Computed values

Calculations on Sr2Ni3 (Cmce, #64) with PBEsol+DMFT yield a theoretical E_gap of 0.00 eV.